Calculated properties

ωB97M(2)//PBE0-D3(BJ) predicts that the gas-phase reaction LaCl2(OEt) → LaCl2 + OEt (remark: not checked against measurements) has a bond dissociation enthalpy at 298 K of 489.4 kJ/mol.
ωB97M(2)//PBE0-D3(BJ) gives the gas-phase reaction ZnF(OH) → ZnF + OH (remark: not checked against measurements) a bond dissociation enthalpy at 298 K of 407.4 kJ/mol.
ωB97M-V//PBE0-D3(BJ) predicts that the gas-phase reaction GeF4(NMe3) → GeF4 + NMe3 (remark: not checked against measurements) has a bond dissociation enthalpy at 298 K of 94.1 kJ/mol, a Gibbs energy of reaction at 298 K and 1 bar of 43 kJ/mol, a Gibbs energy of reaction at 500 K and 1 bar of 9 kJ/mol and a Gibbs energy of reaction at 700 K and 1 bar of -25 kJ/mol.
CCSD(T)//PBE0-D3(BJ) gives the gas-phase reaction Ir(Me-amd)(C2H4)2 → Ir(Me-amd)(C2H4) + C2H4 (Me-amd: N,N'-dimethylacetamidinato) (remark: not checked against measurements) a bond dissociation enthalpy at 298 K of 211.6 kJ/mol.
ωB97M-V//PBE0-D3(BJ) predicts that the gas-phase reaction CdBr → Cd + Br has a bond dissociation enthalpy at 298 K of 147.1 kJ/mol, a Gibbs energy of reaction at 298 K and 1 bar of 124 kJ/mol, a Gibbs energy of reaction at 500 K and 1 bar of 108 kJ/mol and a Gibbs energy of reaction at 700 K and 1 bar of 92 kJ/mol.
ωB97M(2)//PBE0-D3(BJ) predicts that the gas-phase reaction Cr(C6H6)(CO)3 → Cr(CO)3 + C6H6 (remark: not checked against measurements; far from the other functionals; a ground state's spin is unsure) has a bond dissociation enthalpy at 298 K of 442.3 kJ/mol.
ωB97M-V//PBE0-D3(BJ) gives the gas-phase reaction TaCl2(NH2)3 → TaCl(NH2)3 + Cl a bond dissociation enthalpy at 298 K of 410.7 kJ/mol, a Gibbs energy of reaction at 298 K and 1 bar of 364 kJ/mol, a Gibbs energy of reaction at 500 K and 1 bar of 333 kJ/mol and a Gibbs energy of reaction at 700 K and 1 bar of 302 kJ/mol.
ωB97M(2)//PBE0-D3(BJ) predicts that the gas-phase reaction SeMe(NCO) → SeMe + NCO (remark: not checked against measurements) has a bond dissociation enthalpy at 298 K of 261.3 kJ/mol.
PBE0-D3(BJ) gives the gas-phase reaction SnCl3(NSi2H6) → SnCl3 + NSi2H6 (NSi2H6: disilylamido) (remark: not checked against measurements) a bond dissociation enthalpy at 298 K of 309.8 kJ/mol and a reaction entropy at 298 K and 1 bar of 195 J/(mol K).
r2SCAN-D4//PBE0-D3(BJ) gives the gas-phase reaction AsH2(OtBu) → AsH2 + OtBu (remark: not checked against measurements) a bond dissociation enthalpy at 298 K of 252.6 kJ/mol.
PBE0-D3(BJ) predicts that the gas-phase reaction AlCl(NMe2)2 → Al(NMe2)2 + Cl (remark: not checked against measurements) has a bond dissociation enthalpy at 298 K of 496.8 kJ/mol and a reaction entropy at 298 K and 1 bar of 137 J/(mol K).
r2SCAN-D4//PBE0-D3(BJ) gives the gas-phase reaction Al(acac)3 → Al(acac)2 + acac (acac: acetylacetonato) (remark: not checked against measurements; the program warned about an electronic state) a bond dissociation enthalpy at 298 K of 396.7 kJ/mol.
ωB97M-V//PBE0-D3(BJ) predicts that the gas-phase reaction GaMe2(NHMe) → GaMe2 + NHMe (remark: not checked against measurements) has a bond dissociation enthalpy at 298 K of 357.8 kJ/mol, a Gibbs energy of reaction at 298 K and 1 bar of 306 kJ/mol, a Gibbs energy of reaction at 500 K and 1 bar of 270 kJ/mol and a Gibbs energy of reaction at 700 K and 1 bar of 235 kJ/mol.
r2SCAN-D4//PBE0-D3(BJ) gives the gas-phase reaction Zr(CH2tBu)Cl3 → ZrCl3 + CH2tBu (remark: not checked against measurements) a bond dissociation enthalpy at 298 K of 264.8 kJ/mol.
PBE0-D3(BJ) predicts that the gas-phase reaction Co(MeCp)(CO)2 → Co(CO)2 + MeCp (remark: not checked against measurements) has a bond dissociation enthalpy at 298 K of 322.6 kJ/mol and a reaction entropy at 298 K and 1 bar of 194 J/(mol K).
ωB97M(2)//PBE0-D3(BJ) predicts that the gas-phase reaction BiMe3 → BiMe2 + Me (remark: not checked against measurements) has a bond dissociation enthalpy at 298 K of 219.3 kJ/mol.
ωB97M(2)//PBE0-D3(BJ) gives the gas-phase reaction Al(NH2)2(NMe2) → Al(NH2)(NMe2) + NH2 (remark: not checked against measurements) a bond dissociation enthalpy at 298 K of 448.2 kJ/mol.
ωB97M(2)//PBE0-D3(BJ) predicts that the gas-phase reaction Sr(dmamp)2 → Sr(dmamp) + dmamp (dmamp: 1-dimethylamino-2-methyl-2-propoxo) (remark: not checked against measurements) has a bond dissociation enthalpy at 298 K of 428.0 kJ/mol.
PBE0-D3(BJ) predicts that the gas-phase reaction SeHI → SeH + I (remark: spin-orbit coupling is treated only roughly) has a bond dissociation enthalpy at 298 K of 174.0 kJ/mol and a reaction entropy at 298 K and 1 bar of 103 J/(mol K).
PBE0-D3(BJ) gives the gas-phase reaction WO2(NMe2)2 → WO2(NMe2) + NMe2 (remark: not checked against measurements) a bond dissociation enthalpy at 298 K of 359.8 kJ/mol and a reaction entropy at 298 K and 1 bar of 201 J/(mol K).
r2SCAN-D4//PBE0-D3(BJ) gives the gas-phase reaction NbO(NH2)3 → NbO(NH2)2 + NH2 (remark: not checked against measurements) a bond dissociation enthalpy at 298 K of 381.1 kJ/mol.
ωB97M-V//PBE0-D3(BJ) gives the gas-phase reaction In(SiMe3)3 → In(SiMe3)2 + SiMe3 (remark: not checked against measurements) a bond dissociation enthalpy at 298 K of 259.1 kJ/mol, a Gibbs energy of reaction at 298 K and 1 bar of 205 kJ/mol, a Gibbs energy of reaction at 500 K and 1 bar of 165 kJ/mol and a Gibbs energy of reaction at 700 K and 1 bar of 127 kJ/mol.
ωB97M-V//PBE0-D3(BJ) gives the gas-phase reaction Zr(NMe2)3(OSiH3) → Zr(NMe2)3 + OSiH3 (remark: not checked against measurements) a bond dissociation enthalpy at 298 K of 566.7 kJ/mol, a Gibbs energy of reaction at 298 K and 1 bar of 519 kJ/mol, a Gibbs energy of reaction at 500 K and 1 bar of 483 kJ/mol and a Gibbs energy of reaction at 700 K and 1 bar of 447 kJ/mol.
r2SCAN-D4//PBE0-D3(BJ) predicts that the gas-phase reaction GaHEt2 → GaEt2 + H (remark: not checked against measurements) has a bond dissociation enthalpy at 298 K of 324.5 kJ/mol.
ωB97M(2)//PBE0-D3(BJ) predicts that the gas-phase reaction SnH3(OSiMe3) → SnH3 + OSiMe3 (remark: not checked against measurements) has a bond dissociation enthalpy at 298 K of 403.2 kJ/mol.
CCSD(T)//PBE0-D3(BJ) predicts that the gas-phase reaction WOCl4 → WCl4 + O (remark: not checked against measurements) has a bond dissociation enthalpy at 298 K of 593.8 kJ/mol.
ωB97M-V//PBE0-D3(BJ) gives the gas-phase reaction TiCl3(NEtMe) → TiCl3 + NEtMe (remark: not checked against measurements; unsure, as CCSD(T) disagrees) a bond dissociation enthalpy at 298 K of 281.1 kJ/mol, a Gibbs energy of reaction at 298 K and 1 bar of 226 kJ/mol, a Gibbs energy of reaction at 500 K and 1 bar of 188 kJ/mol and a Gibbs energy of reaction at 700 K and 1 bar of 152 kJ/mol.
r2SCAN-D4//PBE0-D3(BJ) gives the gas-phase reaction HfFCl3 → HfCl3 + F (remark: not checked against measurements) a bond dissociation enthalpy at 298 K of 659.2 kJ/mol.
r2SCAN-D4//PBE0-D3(BJ) gives the gas-phase reaction LaCp3 → LaCp2 + Cp (remark: not checked against measurements) a bond dissociation enthalpy at 298 K of 396.6 kJ/mol.
ωB97M(2)//PBE0-D3(BJ) predicts that the gas-phase reaction SiCl2(NMe2)2 → SiCl2(NMe2) + NMe2 (remark: not checked against measurements) has a bond dissociation enthalpy at 298 K of 418.4 kJ/mol.
PBE0-D3(BJ) gives the gas-phase reaction SbH → Sb + H a bond dissociation enthalpy at 298 K of 241.1 kJ/mol and a reaction entropy at 298 K and 1 bar of 83 J/(mol K).
PBE0-D3(BJ) predicts that the gas-phase reaction BMe2(OtBu) → BMe(OtBu) + Me (remark: not checked against measurements) has a bond dissociation enthalpy at 298 K of 403.6 kJ/mol and a reaction entropy at 298 K and 1 bar of 167 J/(mol K).